Compound  System  Theory  Remark  Result
slab model of the orthorhombic Pca21 HfO2 (011) surface (free-standing, 8 cation layers)  polar axis ∥ c, double-sided NH3 adsorption at 1 per 37 Å² per face  PBEsol on r2SCAN+rVV10 geometries  not checked against measurements; includes the effect of the field from its faces' net charge; it may have no barrier to the lower form; only metastable  excess energy per surface area (mean of both faces, relative to the crystal and free NH3 at 0 K) 1.198 J/m²; energy relative to the bulk monoclinic (P21/c) phase and free NH3 at 0 K 407.1 meV per cation
a free-standing (011) film of 8 cation layers cut from polar orthorhombic (Pca21) ZrO2  polar axis c, with 3 HCl taken up on each face per 38 Å² cell  r2SCAN on r2SCAN+rVV10 geometries  not checked against measurements; includes the effect of the field from its faces' net charge; it may have no barrier to the lower form; only metastable  excess energy per surface area (mean of both faces, relative to the crystal and free HCl at 0 K) -0.010 J/m²; energy relative to the bulk monoclinic (P21/c) phase and free HCl at 0 K 46.9 meV per cation
a free-standing (011) film of 8 cation layers cut from polar orthorhombic (Pca21) Hf0.5Zr0.5O2  polar axis c, Hf and Zr in alternate planes, 1×2 cell, with 3 × (F⁻ added on the positive face and O replaced by F on the negative face) per 75 Å² cell  r2SCAN+rVV10  not checked against measurements; includes the effect of the field from its faces' net charge  excess energy per surface area (mean of both faces, relative to the crystal and free HF and H2O at 0 K) 0.927 J/m²; energy relative to the bulk monoclinic (P21/c) phase and free HF and H2O at 0 K 309.6 meV per cation